Simulation summary

| compound | system | theory | remark | stable charge with the Fermi level at the VBM of amorphous HfO2 [e] | stable charge with the Fermi level at the CBM of amorphous HfO2 [e] |
|---|---|---|---|---|---|
| near-interfacial V_O defect containing 2 added H atoms, a-HfO₂ on a-SiO₂ | 0.3 Å into the amorphous HfO2 from interface 1 | hybrid DFT (HSE06) | one site in one model; shallow levels aren't counted; the passivant doesn't stay bonded at the defect; a nearby site is lower; a lower state of another sort isn't counted | 4 | -2 |